Calculated properties

r²SCAN run on amorphous gallium zinc oxide with an atomic Ga:Zn ratio of 5:1, 14 non-hydroxyl O atoms (those within 4 Å of the defect) at interstitial H (charge +1; as a hydroxyl; nearest metals Ga at 2.3 Å, Ga at 2.4 Å, Ga at 2.6 Å, Zn at 2.6 Å and Ga at 3.1 Å) (remark: not checked against measurements; a learned potential made the glass; without the cell's charged background, about 0.2 eV higher per unit of positive charge) finished: initial-state ⟨E_B(defect) − E_B(no defect)⟩ for the O 1s level of the same atoms = 0.16 eV
r²SCAN run on amorphous Ga-Zn oxide (Ga:Zn = 2:1), 14 O atoms (those within 4 Å of the defect) at an O vacancy holding one H (charge -1; as H on metal; the missing O was bonded to 2 Ga and 2 Zn; nearest metals Ga at 1.8 Å, Zn at 2.1 Å, Zn at 2.1 Å, Ga at 2.4 Å and Ga at 3.3 Å) (remark: not checked against measurements; a learned potential made the glass; metals trap two of the electrons; includes a lasting rearrangement of the glass; without the cell's charged background, about 0.2 eV higher per unit of positive charge) finished: initial-state ⟨E_B(defect) − E_B(no defect)⟩ for the O 1s level of the same atoms = -0.09 eV
r²SCAN run on amorphous indium zinc oxide with an atomic In:Zn ratio of 2:1, 20 O atoms (those within 4 Å of the defect) at an O vacancy with one H 4.4 Å away (charge -1; as H on metal; the missing O was bonded to 2 In and 2 Zn; the metals nearest to the vacant site are In at 1.8 Å, In at 2.0 Å, Zn at 2.2 Å, Zn at 3.2 Å and In at 3.5 Å) (remark: not checked against measurements; a learned potential made the glass; the structure isn't a minimum in HSE06; it may ionize in a larger cell; metals trap two of the electrons, and in HSE06 such forms are almost never as stable as charge +1; without the cell's charged background, about 0.2 eV higher per unit of positive charge) finished: initial-state ⟨E_B(defect) − E_B(no defect)⟩ for the O 1s level of the same atoms = -0.05 eV
r²SCAN run on amorphous InGaZnO₄ (a-InGaZnO₄), 22 O atoms (those within 4 Å of the defect) at an O vacancy with one H 4.0 Å away (charge -1; as H on metal; the missing O was bonded to 1 In, 1 Ga and 1 Zn; the metals nearest to the vacant site are Ga at 1.4 Å, In at 1.7 Å, Zn at 2.2 Å, Zn at 3.3 Å and In at 3.5 Å) (remark: not checked against measurements; a learned potential made the glass; metals trap two of the electrons, and in HSE06 such forms are almost never as stable as charge +1; without the cell's charged background, about 0.2 eV higher per unit of positive charge) finished: initial-state ⟨E_B(defect) − E_B(no defect)⟩ for the O 1s level of the same atoms = -0.02 eV
r²SCAN run on amorphous indium gallium oxide with an atomic In:Ga ratio of 1:2, 12 O atoms (those within 4 Å of the defect) at an O vacancy holding one H (charge -1; as H on metal; the missing O was bonded to 3 Ga; nearest metals Ga at 1.6 Å, Ga at 2.1 Å, Ga at 2.9 Å, In at 3.1 Å and In at 3.4 Å) (remark: not checked against measurements; a learned potential made the glass; metals trap two of the electrons, and in HSE06 such forms are almost never as stable as charge +1; includes a lasting rearrangement of the glass; without the cell's charged background, about 0.2 eV higher per unit of positive charge) finished: initial-state ⟨E_B(defect) − E_B(no defect)⟩ for the O 1s level of the same atoms = 0.03 eV
r²SCAN run on amorphous 3:2:1 indium-gallium-zinc oxide, 14 O atoms (those within 4 Å of the defect) at an O vacancy (charge +2; the missing O was bonded to 2 In, 1 Ga and 1 Zn; nearest metals Ga at 2.0 Å, In at 2.1 Å, Zn at 2.2 Å, In at 2.2 Å and In at 3.4 Å) (remark: not checked against measurements; a learned potential made the glass; without the cell's charged background, about 0.2 eV higher per unit of positive charge) finished: initial-state ⟨E_B(defect) − E_B(no defect)⟩ for the O 1s level of the same atoms = 0.19 eV
r²SCAN run on amorphous 4:2:3 indium-gallium-zinc oxide, 9 non-hydroxyl O atoms (those within 4 Å of the defect) at interstitial H (charge -1; as a hydroxyl; nearest metals Zn at 2.4 Å, In at 2.7 Å, In at 2.8 Å, In at 2.8 Å and Ga at 3.4 Å) (remark: not checked against measurements; a learned potential made the glass; it may ionize in a larger cell; metals trap two of the electrons, and in HSE06 such forms are almost never as stable as charge +1; includes a lasting rearrangement of the glass; without the cell's charged background, about 0.2 eV higher per unit of positive charge) finished: initial-state ⟨E_B(defect) − E_B(no defect)⟩ for the O 1s level of the same atoms = 0.04 eV
r²SCAN run on amorphous gallium zinc oxide with an atomic Ga:Zn ratio of 1:1, 13 non-hydroxyl O atoms (those within 4 Å of the defect) at interstitial H (charge -1; as a hydroxyl; nearest metals Zn at 2.2 Å, Zn at 2.5 Å, Ga at 2.7 Å, Ga at 2.8 Å and Ga at 3.0 Å) (remark: not checked against measurements; a learned potential made the glass; metals trap two of the electrons; without the cell's charged background, about 0.2 eV higher per unit of positive charge) finished: initial-state ⟨E_B(defect) − E_B(no defect)⟩ for the O 1s level of the same atoms = -0.11 eV
r²SCAN run on amorphous gallium zinc oxide with an atomic Ga:Zn ratio of 1:5, 11 O atoms (those within 4 Å of the defect) at an O vacancy (charge 0; the missing O was bonded to 4 Zn; nearest metals Zn at 1.5 Å, Zn at 1.5 Å, Zn at 1.9 Å, Zn at 2.4 Å and Zn at 3.4 Å) (remark: not checked against measurements; a learned potential made the glass) finished: initial-state ⟨E_B(defect) − E_B(no defect)⟩ for the O 1s level of the same atoms = 0.00 eV
r²SCAN run on amorphous indium gallium oxide with an atomic In:Ga ratio of 1:5, 14 non-hydroxyl O atoms (those within 4 Å of the defect) at interstitial H (charge +1; as a hydroxyl; nearest metals Ga at 2.4 Å, Ga at 2.6 Å, Ga at 2.7 Å, In at 2.8 Å and In at 2.9 Å) (remark: not checked against measurements; a learned potential made the glass; without the cell's charged background, about 0.2 eV higher per unit of positive charge) finished: initial-state ⟨E_B(defect) − E_B(no defect)⟩ for the O 1s level of the same atoms = -0.03 eV
r²SCAN run on amorphous 1:3:6 indium-gallium-zinc oxide, 20 O atoms (those within 4 Å of the defect) at an O vacancy with one H 4.0 Å away (charge -1; as H on metal; the missing O was bonded to 2 Ga and 2 Zn; the metals nearest to the vacant site are Ga at 1.3 Å, Zn at 1.8 Å, Zn at 2.0 Å, Zn at 3.1 Å and Ga at 3.6 Å) (remark: not checked against measurements; a learned potential made the glass; metals trap two of the electrons, and in HSE06 such forms are almost never as stable as charge +1; includes a lasting rearrangement of the glass; without the cell's charged background, about 0.2 eV higher per unit of positive charge) finished: initial-state ⟨E_B(defect) − E_B(no defect)⟩ for the O 1s level of the same atoms = -0.07 eV
r²SCAN run on amorphous 4:1:1 indium-gallium-zinc oxide, 10 non-hydroxyl O atoms (those within 4 Å of the defect) at interstitial H (charge -1; as a hydroxyl; nearest metals In at 2.6 Å, In at 2.6 Å, In at 2.7 Å, Ga at 3.1 Å and In at 3.1 Å) (remark: not checked against measurements; a learned potential made the glass; metals trap two of the electrons, and in HSE06 such forms are almost never as stable as charge +1; includes a lasting rearrangement of the glass; without the cell's charged background, about 0.2 eV higher per unit of positive charge) finished: initial-state ⟨E_B(defect) − E_B(no defect)⟩ for the O 1s level of the same atoms = -0.04 eV
r²SCAN run on amorphous indium gallium oxide with an atomic In:Ga ratio of 3:1, 13 O atoms (those within 4 Å of the defect) at an O vacancy holding one H (charge +1; as H on metal; the missing O was bonded to 4 In; nearest metals In at 2.2 Å, In at 2.4 Å, In at 2.6 Å, In at 2.7 Å and Ga at 2.9 Å) (remark: not checked against measurements; a learned potential made the glass; without the cell's charged background, about 0.2 eV higher per unit of positive charge) finished: initial-state ⟨E_B(defect) − E_B(no defect)⟩ for the O 1s level of the same atoms = 0.07 eV
r²SCAN run on amorphous 5:1:6 indium-gallium-zinc oxide, 90 O atoms, no defects, quench #7 (remark: not checked against measurements; a learned potential made the glass) finished: initial-state O 1s BE shift vs. the overall O mean, averaged over the 3 atoms with 1 Ga and 3 Zn nearest neighbors = 0.52 eV, initial-state O 1s BE shift vs. the overall O mean, averaged over the 3 atoms with 2 In and 1 Ga nearest neighbors = 0.02 eV, mean initial-state O 1s BE shift from the all-site mean for the 4 sites with 2 In, 1 Ga and 1 Zn nearest neighbours = 0.10 eV, initial-state O 1s BE shift vs. the overall O mean, averaged over the 8 atoms with 2 In and 1 Zn nearest neighbors = -0.21 eV, initial-state O 1s BE shift vs. the overall O mean, averaged over the 19 atoms with 2 In and 2 Zn nearest neighbors = -0.07 eV, initial-state O 1s BE shift vs. the overall O mean, averaged over the 4 atoms with 3 In and 1 Ga nearest neighbors = 0.33 eV
r²SCAN run on amorphous 1:4:1 indium-gallium-zinc oxide, 13 O atoms (those within 4 Å of the defect) at interstitial H (charge -1; as H on metal; nearest metals Ga at 1.6 Å, Ga at 1.8 Å, Zn at 2.8 Å, Ga at 3.1 Å and In at 3.2 Å) (remark: not checked against measurements; a learned potential made the glass; usually not the lowest form at this charge; without the cell's charged background, about 0.2 eV higher per unit of positive charge) finished: initial-state ⟨E_B(defect) − E_B(no defect)⟩ for the O 1s level of the same atoms = -0.13 eV
r²SCAN run on amorphous In-Ga-Zn oxide (In:Ga:Zn = 2:3:1), 13 O atoms (those within 4 Å of the defect) at an O vacancy (charge 0; the missing O was bonded to 1 In, 1 Ga and 2 Zn; nearest metals Ga at 1.3 Å, Zn at 1.8 Å, Zn at 1.9 Å, In at 2.4 Å and In at 3.3 Å) (remark: not checked against measurements; a learned potential made the glass) finished: initial-state ⟨E_B(defect) − E_B(no defect)⟩ for the O 1s level of the same atoms = -0.17 eV
r²SCAN run on amorphous indium gallium oxide with an atomic In:Ga ratio of 1:1, 108 O atoms, no defects, quench #6 (remark: not checked against measurements; a learned potential made the glass) finished: initial-state O 1s BE shift vs. the overall O mean, averaged over the 4 atoms with 1 In and 3 Ga nearest neighbors = -0.12 eV
r²SCAN run on amorphous Ga₂O₃ (a-Ga₂O₃), 13 O atoms (those within 4 Å of the defect) at an O vacancy (charge +2; the missing O was bonded to 3 Ga; nearest metals Ga at 1.9 Å, Ga at 2.1 Å, Ga at 2.4 Å, Ga at 3.5 Å and Ga at 3.5 Å) (remark: not checked against measurements; a learned potential made the glass; without the cell's charged background, about 0.2 eV higher per unit of positive charge) finished: initial-state ⟨E_B(defect) − E_B(no defect)⟩ for the O 1s level of the same atoms = 0.38 eV
r²SCAN run on amorphous In-Ga-Zn oxide (In:Ga:Zn = 2:1:3), 13 O atoms (those within 4 Å of the defect) at an O vacancy holding one H (charge -1; as H on metal; the missing O was bonded to 2 In and 1 Ga; nearest metals Ga at 2.0 Å, In at 2.4 Å, In at 2.4 Å, Zn at 3.1 Å and Ga at 3.1 Å) (remark: not checked against measurements; a learned potential made the glass; it may ionize in a larger cell; metals trap two of the electrons, and in HSE06 such forms are almost never as stable as charge +1; includes a lasting rearrangement of the glass; without the cell's charged background, about 0.2 eV higher per unit of positive charge) finished: initial-state ⟨E_B(defect) − E_B(no defect)⟩ for the O 1s level of the same atoms = -0.02 eV
r²SCAN run on amorphous In-Zn oxide (In:Zn = 5:1), 10 O atoms (those within 4 Å of the defect) at an O vacancy (charge +2; the missing O was bonded to 3 In; nearest metals In at 2.3 Å, In at 2.4 Å, In at 2.4 Å, In at 3.2 Å and In at 3.5 Å) (remark: not checked against measurements; a learned potential made the glass; without the cell's charged background, about 0.2 eV higher per unit of positive charge) finished: initial-state ⟨E_B(defect) − E_B(no defect)⟩ for the O 1s level of the same atoms = 0.29 eV
r²SCAN run on amorphous In-Ga-Zn oxide (In:Ga:Zn = 1:2:1), 19 O atoms (those within 4 Å of the defect) at an O vacancy with one H 2.3 Å away (charge -1; as H on metal; the missing O was bonded to 1 In, 2 Ga and 1 Zn; the metals nearest to the vacant site are Ga at 1.6 Å, In at 1.7 Å, Ga at 2.5 Å, Zn at 2.6 Å and In at 3.7 Å) (remark: not checked against measurements; a learned potential made the glass; metals trap two of the electrons, and in HSE06 such forms are almost never as stable as charge +1; without the cell's charged background, about 0.2 eV higher per unit of positive charge) finished: initial-state ⟨E_B(defect) − E_B(no defect)⟩ for the O 1s level of the same atoms = -0.18 eV
r²SCAN run on amorphous 1:3:2 indium-gallium-zinc oxide, 13 O atoms (those within 4 Å of the defect) at an O vacancy holding one H (charge +1; as H on metal; the missing O was bonded to 3 Ga; nearest metals Ga at 1.8 Å, Ga at 1.8 Å, Ga at 3.3 Å, Ga at 3.4 Å and Ga at 3.4 Å) (remark: not checked against measurements; a learned potential made the glass; without the cell's charged background, about 0.2 eV higher per unit of positive charge) finished: initial-state ⟨E_B(defect) − E_B(no defect)⟩ for the O 1s level of the same atoms = -0.18 eV
r²SCAN run on amorphous 1:1:2 indium-gallium-zinc oxide, 11 non-hydroxyl O atoms (those within 4 Å of the defect) at interstitial H (charge -1; as a hydroxyl; nearest metals Zn at 2.5 Å, Ga at 2.5 Å, Zn at 2.6 Å, Ga at 2.7 Å and Zn at 2.8 Å) (remark: not checked against measurements; a learned potential made the glass; metals trap two of the electrons, and in HSE06 such forms are almost never as stable as charge +1; includes a lasting rearrangement of the glass; without the cell's charged background, about 0.2 eV higher per unit of positive charge) finished: initial-state ⟨E_B(defect) − E_B(no defect)⟩ for the O 1s level of the same atoms = -0.07 eV
r²SCAN run on amorphous 3:1:1 indium-gallium-zinc oxide, 12 non-hydroxyl O atoms (those within 4 Å of the defect) at interstitial H (charge +1; as a hydroxyl; nearest metals Zn at 2.2 Å, In at 2.4 Å, In at 2.6 Å, Ga at 2.6 Å and In at 2.9 Å) (remark: not checked against measurements; a learned potential made the glass; without the cell's charged background, about 0.2 eV higher per unit of positive charge) finished: initial-state ⟨E_B(defect) − E_B(no defect)⟩ for the O 1s level of the same atoms = 0.16 eV